Computed values

[HSE06 hybrid DFT] Sr3Nb2O8 (space group R-3, rhombohedral): computed min. direct gap = 6.25 eV
[HSE06 hybrid DFT] InSb3Se6 (space group P21/m): computed min. direct gap = 0.75 eV, computed band gap with SOC = 0.63 eV
[HSE06 hybrid DFT] SrGa2Se2S2 (space group Cccm, orthorhombic): computed min. direct gap = 3.31 eV, computed band gap with SOC = 3.21 eV
[HSE06 hybrid DFT] Bi2ZnO5 (space group Pbca, orthorhombic): computed min. direct gap = 1.40 eV
[HSE06 hybrid DFT] ZnO (space group P6_3mc, hexagonal): computed min. direct gap = 2.43 eV [observed: ZnO (wurtzite, P63mc): band gap = 3.37 eV (bulk)]
[HSE06 hybrid DFT] Zn2ScSbO6 (space group R3, rhombohedral): computed min. direct gap = 4.57 eV, D_calc = 5.90 g/cm3, energy relative to competing phases = 15 meV atom⁻¹
[HSE06 hybrid DFT] Ca3Nb2O8 (space group I4_1/a, tetragonal): computed min. direct gap = 5.23 eV
[HSE06 hybrid DFT] Sr2GeO4 (space group Pna2_1, orthorhombic): computed min. direct gap = 5.44 eV, D_calc = 4.93 g/cm3, energy relative to competing phases = -44 meV atom⁻¹